{"compound": "InGaZnO₄ (amorphous, low density, 4.75 g/cm³)", "system": "Ga atom (bonded to 4 O; 3.93 Å from the defect) at interstitial H (charge +1; as a hydroxyl; nearest metals Zn at 2.4 Å, In at 2.5 Å, Zn at 2.8 Å, Zn at 2.9 Å and Ga at 3.2 Å)", "method": "LAK on r²SCAN geometries", "remark": "such values missed their lab check; a learned potential made the glass; includes a lasting rearrangement of the glass", "⁷¹Ga QCC (C_Q) [MHz]": 17.1}